1. rhombohedral Be7GeN6 in R-3m: r2SCAN ΔE_f -1.0 eV per atom
2. langasite-type barium niobium gallium silicate: PBEsol ΔE_f -2.7 eV per atom
3. rhombohedral Li5NCl2 in R-3m: r2SCAN ΔE_f -1.3 eV per atom
4. tetragonal HfMgSb in I4/mmm: r2SCAN ΔE_f -0.5 eV per atom
5. trigonal SnBi4Te4 in P-3m1: optB86b-vdW ΔE_f -0.2 eV per atom
6. rhombohedral BiY2Po in R-3m: r2SCAN+rVV10 ΔE_f -1.2 eV per atom
7. orthorhombic Sr2Si5N8 in Pmn21: r2SCAN ΔE_f -1.4 eV per atom
8. orthorhombic RuCe2N3H in Immm: r2SCAN ΔE_f -1.1 eV per atom
9. rhombohedral NbSeCl in R3m: r2SCAN+D4 ΔE_f -1.3 eV per atom
10. tetragonal BiCsTe in P4/nmm: r2SCAN+rVV10 ΔE_f -0.5 eV per atom
11. orthorhombic Ru2ThB2 in Fddd: r2SCAN ΔE_f -0.6 eV per atom
12. cubic Zn2Ag in Fd-3m: r2SCAN ΔE_f 0.0 eV per atom